[HSE06 on r²SCAN geometries] Ga_Cd-doped wurtzite CdS (P63mc, 2.78% of Cd sites, 5.5×10²⁰ cm⁻³), non-SOC calculation, ordered array of charge-neutral dopants, undoped r2SCAN+rVV10 cell parameters (remark: this method missed its lab check): theoretical band gap change of the undoped host at the same electron concentration in a jellium background = -0.070 eV, optical gap widening in a charged cell of the undoped host with as many extra electrons and a uniform positive background = 1.053 eV, optical effective mass m*_opt of the dopant-free host with as many extra electrons and a uniform neutralizing background = 0.354 m_0, bare free-carrier plasmon energy of the impurity-free host with the same number of added electrons in jellium = 1.47 eV
[TASK on r²SCAN geometries] R-3c α-Ga₂O₃ with 1.04% F_O (F concentration 6.5×10²⁰ cm⁻³), regularly spaced neutral dopants, constrained to the pristine r2SCAN cell, no SO coupling (remark: the same calculation in HSE06 missed its lab check): theoretical band gap change of the undoped host at the same electron concentration in a jellium background = -0.018 eV, optical effective mass m*_opt of the dopant-free host with as many extra electrons and a uniform neutralizing background = 0.387 m_0, bare free-carrier plasmon energy of the impurity-free host with the same number of added electrons in jellium = 1.52 eV
[r²SCAN] BN in the cubic F-43m structure with 3.12% of the B atoms replaced by Ge (2.7×10²¹ cm⁻³), regularly spaced neutral dopants, constrained to the pristine r2SCAN cell, no SO coupling (remark: the same calculation in HSE06 missed its lab check): theoretical band gap change of the undoped host at the same electron concentration in a jellium background = -0.023 eV, optical effective mass m*_opt of the dopant-free host with as many extra electrons and a uniform neutralizing background = 0.441 m_0, bare free-carrier plasmon energy of the impurity-free host with the same number of added electrons in jellium = 2.88 eV